First-principles data

formula & symmetry & system & theory & remark & result \\
\hline
pyrite-type PbO$_2$ & Pa$\bar{3}$ & - & hybrid DFT (HSE06) & - & calculated gap between the highest occupied and lowest unoccupied levels 0.112 eV \\
GaSe & P-6m2 & Bi substituting for Ga (site 1 of 2), 25% Bi & HSE06+D3(BJ) & - & calculated gap between the highest occupied and lowest unoccupied levels 0.000 eV \\
trigonal Hf$_2$TiSSe$_5$ & P3m1 & arsenic on the sulfur site, site fraction 1/4 & rev-vdW-DF2 & - & calculated gap between the highest occupied and lowest unoccupied levels 0.000 eV \\
orthorhombic Pb$_4$Sn$_2$S$_3$Se$_3$ & Pmm2 & neutral lead vacancy (site 2 of 4), 24 atoms/cell & optB88-vdW & - & calculated gap between the highest occupied and lowest unoccupied levels 0.000 eV \\
tetragonal Ga$_4$AsSb$_3$ & I$\bar{4}$2m & selenium on the arsenic site, site fraction 1/4 & MS-PBEl & - & calculated gap between the highest occupied and lowest unoccupied levels 0.000 eV \\
Ba4NiSbO8 & P2/m & Sr substituting for Ba (site 2 of 2), 1 in 8 & CAM-B3LYP & - & calculated gap between the highest occupied and lowest unoccupied levels 4.532 eV; total spin magnetic moment of the cell 2 Bohr magnetons; highest spin magnetic moment among all atomic sites 1.047 Bohr magnetons \\
tetragonal InGaAl₂P₄ & I4̄, No. 82 & v_{P}⁰ center, 32 atoms/cell & hybrid DFT (HSE06) & - & calculated gap between the highest occupied and lowest unoccupied levels 0.000 eV \\
baddeleyite-type TiO$_2$ & - & yttrium on the titanium site, site fraction 1/8 & hybrid DFT (HSE06) & - & calculated gap between the highest occupied and lowest unoccupied levels 0.000 eV \\
trigonal RaFeTeO$_6$ & P312 & neutral oxygen vacancy, 27 atoms/cell & SOGGA11 & - & calculated gap between the highest occupied and lowest unoccupied levels 0.037 eV \\
trigonal MgPb$_2$Se$_3$ & P$\bar{3}$m1 & neutral lead-on-selenium antisite defect (site 4 of 4), 48 atoms/cell & hybrid DFT (HSE06) & doubtful: the moment doesn't fit the electron count, so bands are partly filled on this k-mesh & calculated gap between the highest occupied and lowest unoccupied levels 0.000 eV; total spin magnetic moment of the cell 2.498 Bohr magnetons; highest spin magnetic moment among all atomic sites 0.563 Bohr magnetons \\
stannite Cu2HgGeS4 & I-42m & - & vdW-DF3-opt2 & - & calculated gap between the highest occupied and lowest unoccupied levels 0.061 eV \\
monoclinic Hg$_7$Se$_2$Te$_5$ & Cm & sulfur on the selenium site (site 1 of 2), site fraction 1/6 & DFT-PBEsol & - & calculated gap between the highest occupied and lowest unoccupied levels 0.000 eV \\
orthorhombic PbZrO$_3$ & Pbam & gallium on the lead site (8-fold site), site fraction 1/8 & DFT (LDA) & - & calculated gap between the highest occupied and lowest unoccupied levels 0.285 eV \\
CdSe & Fm-3m & Ru substituting for Cd, 6.25% Ru & hybrid DFT (HSE06) & - & calculated gap between the highest occupied and lowest unoccupied levels 0.000 eV \\
tetragonal Ta$_2$VO$_6$ & P4$_2$/mnm & germanium on the oxygen site (site 1 of 2), site fraction 1/24 & OFR2 & not the ground state & calculated gap between the highest occupied and lowest unoccupied levels 0.073 eV \\
monoclinic H$_4$CoO$_2$Br$_2$ & C2/m & sulfur on the bromine site, site fraction 1/6 & hybrid DFT (HSE06) & - & calculated gap between the highest occupied and lowest unoccupied levels 1.207 eV; total spin magnetic moment of the cell 6 Bohr magnetons; highest spin magnetic moment among all atomic sites 2.666 Bohr magnetons \\